First-principles data

Compound & Symmetry & Functional & Remark & Result & experimental value \\
\hline
NbO6SbSr & Cm & DD-r2SCANH & - & calculated smallest direct gap 5.946 eV & - \\
PdV5 & Cmmm & WC & - & density of states within about 0.2 eV of the Fermi level 0.922 states/eV per atom & - \\
Mo2RhIr & Pmmm & DFT (PBEsol) & - & formation energy -0.26 eV/atom & - \\
CsBe4As3 & P4/mmm & TPSS & doubtful: it includes the strain energy of another functional's geometry & formation energy -0.25 eV/atom & - \\
AlAs4BGaIn & I-4 & PBE0 & - & calculated smallest direct gap 2.266 eV & - \\
O8P2SnSr & P-3 & HSE06 hybrid DFT & - & calculated smallest direct gap 6.208 eV; hole mass (harmonic mean over directions) 1.805 m_e; shear modulus (Hill average) 31.34 GPa; Young's modulus (Hill average) 77.79 GPa; elastic constant C11 104.2 GPa; elastic constant C12 12.19 GPa & - \\
cadmium sulfide & P3221 & SCAN+rVV10 & - & formation energy -0.71 eV/atom & CdS (P63mc): formation enthalpy = -34.6 kcal/mol (291 K) \\
CdZrSeO6 & P312 & LAK & - & hole mass (harmonic mean over directions) 2.886 m_e & - \\
NiRu3 & C2/m & DFT (PBEsol) & - & transverse speed of sound in a polycrystal 3.822 km/s; elastic Debye temperature 542.2 K & - \\
Au7Cu & Fm-3m & DFT (PBEsol) & - & resistivity at 300 K 3.7 μΩ cm & - \\
Cd3ZnSTe3 & P3m1 & Stillinger-Weber (force field) & - & volume 30.1 Å³/atom & - \\
Heusler InMnPd2 & - & DFT (PBEsol) & - & magnetic moment 1.04 μB/atom & - \\